Computed values

r2SCAN+rVV10//rev-vdW-DF2 gives O3 adsorbed on Ru(0001) precovered with 2.9 PF3 per nm² (1.02 nm² cell) (remark: the same calculation in rev-vdW-DF2 missed its lab check on clean surfaces; an adsorbed state may be short-lived; only a state on top of the layer, and a chemisorbed one may have been missed; it may split as it lands) an adsorption energy (negative if bound) of -0.16 eV.
rev-vdW-DF2//r2SCAN+rVV10 gives the reaction O(g) → O(surface) on O adsorbed on clean Au(111), coverage 20.6 nm⁻² (0.87 nm² cell) (remark: r2SCAN+rVV10 missed its lab check; a rebuilt layer, which a real surface needn't reach) a mean reaction energy (from zero up to this coverage) of -3.25 eV.
vdW-DF2 gives clean ZrN(100) with adsorbed OH (coverage 0.73 per nm², intact) (remark: the same calculation in r2SCAN+rVV10 missed its lab check; the program warned about an electronic state) an adsorption energy (negative if bound) of -4.60 eV.
LC-ωPBE-D3(BJ)/SMD//B3LYP-D4 gives the aqueous cleavage of the Si-Ge bond of Si(OH)2-Ge on an edge of a ten-atom cage cut from silicon and capped with H, as on a (100) face, with Si elsewhere (a cluster model of SiGe) by HF (3 further explicit waters, etchant at 1 mol/L, associative path) (remark: this method missed its lab check; the change with temperature is unreliable; ωB97M-V's barriers for Ge and SiGe are far above those from measured etch rates) a log10 of the Eyring rate per bond in s⁻¹ (80 °C, 1 mol/L of etchant) of 2.5.
r2SCAN+rVV10 predicts that layered hexagonal ZnO doped with 25 cat% Cd, held flat (clamped to the wurtzite phase's (0001) plane at +3% biaxial strain, one quasi-random Zn36Cd12O48 cell) has a mean Bader charge of Zn of 1.30 e, a mean Bader charge of Cd of 1.23 e and a mean Bader charge of O of -1.28 e.
rev-vdW-DF2//r2SCAN+rVV10 predicts that the etch step *WO2F + *F → WO2F2(g) (the W is an adatom, and takes F from the terrace) on W(110) with 0.9 F per nm² on its terrace (1.13 nm² cell) (remark: not checked against measurements) has a reaction energy (to the adsorbed products, before desorption) of -0.04 eV and a desorption energy of the gaseous product of 3.85 eV.
LDA gives 6L MoS2 with layer sequence AbA–BcB–AbA–CaC–AbA–BcB (bottom to top) (sites lettered from the bottom, anions in capitals) (remark: not checked against measurements) a lattice constant (fixed at the lone layer's) of 3.120 Å, an electrostatic potential step (vacuum above minus below) of -86.2 mV and an out-of-plane 2D polarization (positive upward) of -0.763 pC/m.
r2SCAN+rVV10 gives the etch step (*N)SiF3 + HF(g) → *NH + SiF4(g) (HF breaking the last Si-N back bond, with a neighbouring group of the surface as the proton's relay; once the site has reacted with 2 HF; the site also has a dative bond to *NH2) on amorphous Si3N4 with 4.3 NH2 and 4.3 NH per nm² (at the Si that starts bonded to F at 1.61, F at 1.61, F at 1.63, N at 1.73 and N at 2.15 Å, whose 1.73 Å bond breaks, 1.16 nm² cell) (remark: one patch of a glass that a learned potential made; one site of one small amorphous model; the surface is metastable, as it has a lower form) a zero-point correction to the adsorption energy before reaction of 0.07 eV.
LDA on r2SCAN+rVV10 geometries predicts that an MFM capacitor at V = 0 (film: Pca21 ZrO2 (001), both electrodes: TiN (111) with Ti termination) (8 cation planes thick, rock-salt TiN strained to fit the film, abrupt single-domain model, polarization counted from cubic fluorite, with 1/2 H added for each outermost cation at its top interface) (remark: not checked against measurements; a band edge is near the Fermi level in r2SCAN+rVV10, so carriers may spill into the film; electrons in the film probably pin an interface's barrier) has a difference between the polarities in the two interfaces' mean electron barrier (polarized up minus down) of 0.20 eV.
rev-vdW-DF2 predicts that the reaction Al(MeCp)I* → AlI* + (MeCp)* on Al-terminated D023-ZrAl3(110) (remark: this method puts whole depositions too far uphill) has a reaction energy (each species adsorbed separately) of 0.27 eV.
r2SCAN gives an O atom (bonded to 1 In and 2 Ga at 1.83 to 2.17 Å) in amorphous In-Ga-Zn oxide (In:Ga:Zn = 3:2:1) (defect-free, quenched sample 7) (remark: such values missed their lab check; a learned potential made the glass) a quadrupole coupling C_Q of ¹⁷O of 4.51 MHz and a field-gradient asymmetry η of 0.55.
optB86b-vdW on r2SCAN geometries gives cadmium diffusion by exchange with a vacancy in trigonal vanadium nitride V2N (space group P-31m) (on V's site, paired with a vacancy of V) (remark: not checked against measurements; activation energies built on it missed their lab check) a migration barrier (in all three dimensions) of 2.89 eV and a top of the highest hop in which the guest moves (above the lowest guest-vacancy pair) of 1.20 eV.
BEEF-vdW on rev-vdW-DF2 geometries predicts that an ordered monolayer of the carboxylic acid C13H26O2 (R-COOH → RCOO* + ½ H2, R = dodecyl) on bare WC(0001), ending in W (3.9 molecules per nm², 2 per cell) (remark: this kind of calculation missed its lab check; such changes were mostly too negative; a carboxylate has bent over, and binds through its carbon too) has a change in work function on coating of -1.26 eV.
dielectric-dependent r2SCAN hybrid on r2SCAN geometries predicts that B_Ga substitutional defect at a 30° Shockley partial with As core in cubic gallium arsenide GaAs (space group F-43m) (Burgers vector 1/6⟨112⟩, line along ⟨110⟩, glide plane (111), core structure: glide set, with its core atoms paired along the line, one defect per 16.0 Å of line) (remark: the same calculation in r2SCAN missed its lab check in Si) has a binding energy to the dislocation (positive if they attract, charge 0) of 0.32 eV.
HSE06 on r2SCAN geometries gives an O atom (bonded to 1 In, 1 Ga and 1 Zn; 2.40 Å from the defect) at an O vacancy (charge +2; the missing O was bonded to 2 In and 1 Ga; nearest metals Ga at 2.1 Å, In at 2.2 Å, In at 2.3 Å, In at 3.1 Å and Zn at 3.4 Å) in amorphous multicomponent oxide with In, Ga and Zn cations in a mole ratio of 3:1:1 (remark: such values missed their lab check; a learned potential made the glass) a quadrupole coupling C_Q of ¹⁷O of 5.68 MHz.
rev-vdW-DF2 predicts that Rh(100) with an adlayer of P atoms (1.16 nm² cell) has a work function (10.3 per nm²) of 5.50 eV, a mean Bader charge per adsorbate (10.3 per nm²) of 0.14 e, a work function (13.8 per nm²) of 5.48 eV and a mean Bader charge per adsorbate (13.8 per nm²) of 0.12 e.
r2SCAN gives (10-10) cleavage of hexagonal zirconium boride ZrB2 (space group P6/mmm) (AlB2-type structure) (remark: this method missed its lab check; r2SCAN probably overstates the clean faces' magnetism; leaves out plastic flow and lattice trapping) a Griffith mode-I fracture toughness (lowest over the crack front's directions) of 2.01 MPa m^0.5 and a Griffith mode-I fracture toughness (highest over the crack front's directions) of 2.05 MPa m^0.5.
r2SCAN+rVV10 gives a C atom (bonded to O and Co; C-O 1.14 Å, C-Co 1.80 Å; one of 5 alike) of intact adsorbed dicobalt hexacarbonyl tert-butylacetylene on fluorinated monoclinic HfO2(-111) with a surface F density of 18.3 × 10¹⁴ cm⁻² (coverage 0.76 per nm²) (remark: the surface is metastable, as it has a lower form; a bond of the surface opens) a height above the adsorbate-free surface's top heavy atom of 1.8 Å.
PBEsol gives Al on Ge's site next to interstitial O in diamond-cubic Ge (space group Fd-3m) (at the measured lattice, charge -1, Cs symmetry) a bond length Al-O (at the defect, 64-site cell, one k-point) of 1.713 Å.
r2SCAN predicts that interstitial O near the interface of HfO2 on Ge(001) (0.5 Å into the Ge from interface 1, the upper (001) face of Ge against HfO2, bonded to 2 Ge at charge +2, bonded to 1 Ge + 1 Hf at charge -2) (remark: one site in one model; one charge is only metastable; includes a wider rearrangement of the stack; the defect moves or rebonds away from this site; not converged with the cell's size; its depth differs with its charge; the same calculation in HSE06 missed its lab check) has a transition level above valence band of Ge (0/-1) of 1.34 eV and a transition level above valence band of Ge (0/-2) of 0.72 eV.
rev-vdW-DF2//r2SCAN+rVV10 gives the reaction O-AlMe2* + H2O → O-AlMe(OH)* + CH4 (co-reactant's ligand exchange; following O-H* + AlMe3 → O-AlMe2* + CH4; the grafted Al is bonded to one O and one OH of the surface) on non-crystalline Ta2O5 bearing 4.7 surface OH groups per nm² (1.27 nm² cell) (remark: not checked against measurements; one patch of a glass that a learned potential made) an adsorption energy before reaction (negative if bound) of -0.85 eV, a reaction energy (from the separated reactants to the separated products) of -1.35 eV, a reaction energy (from the separated reactants to the separated products, at the best site found) of -1.44 eV, a reaction energy (from the separated reactants to the adsorbed products, before desorption) of -1.48 eV and a desorption energy of the gaseous product of 0.13 eV.
r2SCAN+rVV10 gives clean CoSi2(111) (Si-Co-Si trilayer at the surface) after uptake of 24.6 O/nm² (1.10 nm² cell) (remark: a rebuilt layer, which a real surface needn't reach; from a provisional projection; the slab may be too thin) a mean ICOHP of the intact back bonds to Si before the modification (surface Co bonded to 1 O of the added atoms) of -2.12 eV and a mean ICOHP of the intact back bonds to Si after the modification (surface Co bonded to 1 O of the added atoms) of -2.61 eV.
LAK on r2SCAN geometries gives an In atom (bonded to 5 O; to 6 O without the defect; 2.27 Å from the defect) at an O vacancy (charge 0; the missing O was bonded to 2 In and 2 Zn; nearest metals Zn at 1.5 Å, Zn at 1.6 Å, In at 2.3 Å, In at 2.6 Å and Zn at 2.9 Å) in amorphous In-Zn oxide (In:Zn = 1:2) (remark: such values missed their lab check, which had only other elements; a learned potential made the glass) a quadrupole coupling C_Q of ¹¹⁵In of -143 MHz.
PBE0-D3(BJ) on r2SCAN+rVV10 geometries gives one Cl2 molecule in GeS2 glass (at one cell's lowest site, centred 3.68 Å from the nearest atom of the undisturbed glass, closest contact Cl to S 2.65 Å) (remark: not checked against measurements; a learned potential made the glass; for the intact gas, which may also react with the glass) a solution energy (from the free gas, negative if bound) of -0.61 eV.